With r²SCAN+rVV10, we obtain for a SrMg(110) (Pm-3m)/Ta2C(01-11) (P-3m1) stack an ideal work of separation of 1.87 J m-2, a d_min (film–substrate) of 2.26 Å and a contact potential difference of -1.62 eV.
With r²SCAN+rVV10, we obtain for a PtTe2(0001) (P-3m1)/IrO2(101) (P4_2/mnm) stack an ideal work of separation of 0.875 J m-2, a d_min (film–substrate) of 2.19 Å and a contact potential difference of -0.883 eV.
With r²SCAN+rVV10, we obtain for a LaPb3(100) (Pm-3m)/Ti2GaC(0001) (P6_3/mmc) stack an ideal work of separation of 2.91 J m-2, a d_min (film–substrate) of 2.76 Å and a contact potential difference of -0.702 eV.
With r²SCAN+rVV10 with HSE06 band edges, we obtain for Im-3m Na(100) on Fm-3m CoO(100) (remark: this method failed a lab check: a barrier's change between two metals on one substrate) an n-type SBH of 1.46 eV and a p-type SBH of 2.15 eV.
With HSE06 + spin-orbit coupling, we obtain for the junction between Si1−xGex (x = 0.1875) and Si1−xGex (x = 0.96875) on Si0.28125Ge0.71875(001) a conduction band lineup (second layer measured from the first layer) of 0.578 eV, a valence band lineup (first layer measured from the second layer) of -0.545 eV, a theoretical band gap Eg of the first layer of 0.707 eV and a theoretical band gap Eg of the second layer of 0.740 eV.
With r²SCAN+rVV10, we obtain for a ZrTe2(0001) (P-3m1)/BiO2(11-1) (C2/c) stack (remark: this method failed a lab check: work of separation) an ideal work of separation of 0.242 J m-2.
With r²SCAN+rVV10, we obtain for a Na(110) (Im-3m)/AlInP2(100) (P-4m2) [zincblende (110)] stack (remark: this method failed a lab check: work of separation) an ideal work of separation of 0.867 J m-2.
Calculations on a LuRh2(110) (Fd-3m)/NiB(010) (Cmcm) stack with r²SCAN+rVV10 yield an ideal work of separation of 3.49 J m-2, a d_min (film–substrate) of 2.05 Å and a contact potential difference of -0.807 eV.
Calculations on CuSe2Br (2L) with r²SCAN+rVV10 (remark: this method failed a lab check: normal stiffness) yield an interfacial normal stiffness of 48.8 GPa/nm.
Calculations on a CuGaTe2(110) (I-42d)/CuInSe2(110) (I-42d) stack with r²SCAN+rVV10 yield an ideal work of separation of 1.04 J m-2, a d_min (film–substrate) of 2.37 Å and an interface dipole Δ of -0.109 eV.
Calculations on the YF3(010) (Pnma)/BN(110) (F-43m) heterointerface with r²SCAN+rVV10 with HSE06 band edges yield a valence band lineup (film measured from the substrate) of -3.93 eV and a conduction band lineup (film measured from the substrate) of 0.591 eV.
Calculations on Ca2Sn3O8 in C2/m with an estimate of the branch point (r²SCAN) yield a charge neutrality level (CNL) measured from the top of the valence band of 3.05 eV.